Simulation summary

Formula & Case & Functional & Remark & Segregation energy from a substitutional site in bulk Ir (negative if bound) [eV] \\
\hline
Mo impurity at the Σ9 (114)[1$\bar{1}$0] symmetric tilt grain boundary in face-centered cubic Ir & substituting for Ir 0.8 Å from the boundary plane, one solute atom per 1.25 nm² & r2SCAN meta-GGA & this method missed its lab check & -0.13 \\